{"formula": "Ca₇MgC₁₆", "sg": "Fmmm", "xc": "hybrid DFT (HSE06)", "mean distance from Ca to its 2 nearest neighbours [Å]": 2.500}